DFT results

When RuFeLaGe₂ (I-4m2, #119) is calculated with r²SCAN, the lattice constant a is 4.217 Å and the lattice constant c is 10.15 Å. When a (110) surface slab of Sn₄Zn₂Sr₃ (about 9 Å thick (on the ordered crystal's own axes)) is calculated with PBEsol, the lattice constant a is 6.407 Å, the lattice constant b is 9.021 Å, the mean distance to the nearest neighbour is 2.904 Å and the height between the outermost atoms is 7.342 Å. When Ni substituting for Si (site 8 of 8) in Hf3W2Ti3Si8 (Pm) (1 in 16) is calculated with r²SCAN (remark: doubtful: the cell may not be fully relaxed), the lattice constant a is 6.568 Å, the lattice constant b is 3.681 Å, the lattice constant c is 10.12 Å, the mean distance from the doped site to its 9 nearest neighbours is 2.569 Å and the change in volume per atom is -0.225 %. When Sb substituting for Au in Hf2AuN (P63/mmc) (1 in 8) is calculated with r²SCAN, the lattice constant a is 3.264 Å, the lattice constant c is 13.86 Å, the mean distance from the doped site to its 12 nearest neighbours is 3.118 Å and the change in volume per atom is 0.911 %. We ran r²SCAN on a Pb dopant on an Ag site in SnHgAg₂S₂Te₂ (Fmm2, #42) (1 in 8) and found that its lattice constant a is 8.633 Å, its lattice constant b is 8.989 Å, its lattice constant c is 12.37 Å, its mean distance from the doped site to its 4 nearest neighbours is 2.974 Å and its change in volume per atom is 2.923 %. When ordered HfSe₁.₇₅Te₀.₂₅ (P3m1, #156) is calculated with r2SCAN+D3(BJ), the lattice constant a is 3.767 Å and the lattice constant c is 25.14 Å. We ran r²SCAN on a Bi dopant on a Sb site (site 3 of 3) in Mo₂Sb₃ (C2/m, #12) (1 in 18) and found that its lattice constant a is 14.59 Å, its lattice constant b is 3.418 Å, its lattice constant c is 10.50 Å, its mean distance from the doped site to its 5 nearest neighbours is 2.866 Å and its change in volume per atom is 0.677 %. We ran r²SCAN on a Cd dopant on a Zn site (site 1 of 2) in ordered Mg₀.₂₅Zn₀.₇₅Se (I-42m, #121) (1 in 12) and found that its lattice constant a is 5.762 Å, its lattice constant c is 11.55 Å, its mean distance from the doped site to its 4 nearest neighbours is 2.620 Å and its change in volume per atom is 1.501 %. When a K dopant on a Ba site in ZrBaSiO₅ (C2/c, #15) (1 in 4) is calculated with r²SCAN, the lattice constant a is 7.025 Å, the lattice constant b is 9.403 Å, the lattice constant c is 7.604 Å, the mean distance from the doped site to its 7 nearest neighbours is 2.730 Å and the change in volume per atom is -0.062 %. We ran r²SCAN on P substituting for Te (site 3 of 7) in Cd7ZnSeTe7 (Cm) (1 in 21) and found that its lattice constant a is 7.854 Å, its lattice constant b is 4.535 Å, its lattice constant c is 29.82 Å, its mean distance from the doped site to its 4 nearest neighbours is 2.508 Å and its change in volume per atom is -1.496 %. When Cu₂PtMn (I-4m2, #119) is calculated with r²SCAN, the lattice constant a is 3.785 Å and the lattice constant c is 7.359 Å. We ran r²SCAN on a C dopant on a N site in TaSrNO₂ (I4cm, #108) (1 in 8) and found that its lattice constant a is 5.593 Å, its lattice constant c is 8.445 Å, its mean distance from the doped site to its nearest neighbour is 1.916 Å and its change in volume per atom is 0.286 %.